Simulation summary

Within SevenNet-0 (machine-learned potential), Rb3K3Ag2O2 (space group No. 115) is found to have a C44 of 9.56 GPa.
Ti2MoAlC2 (space group No. 186) was studied in PET-OMat-S (machine-learned potential), where its bulk elastic modulus equals 178 GPa.